baddeleyite (ZrO2), pair made of Mg replacing Zr and Ge replacing Zr (Mg_Zr–Ge_Zr), charge -1, spin 1/2, about C1 symmetry, nucleus: Zr with 7 O at 2.05 to 2.31 Å, 3.64 Å from the atom with the most spin by HSE06 (remark: this charge is never the stable one; the isotropic part lacks core polarization) → axial ⁹¹Zr hyperfine coupling b (A∥ = a + 2b) -1.03 MHz
ordered Hf0.5Zr0.5O2 [Pc, #7], Rh replacing Hf (Rh_Hf), polar orthorhombic phase, Hf and Zr in alternate (001) planes, charge +1, spin 1, about C1 symmetry, nucleus: Zr with 7 O at 2.03 to 2.33 Å, 3.4 Å from the atom with the most spin by PBEsol on HSE06 geometries (remark: hardly checked against measurements for such a metal; the isotropic part lacks core polarization) → axial ⁹¹Zr hyperfine coupling b (A∥ = a + 2b) -0.83 MHz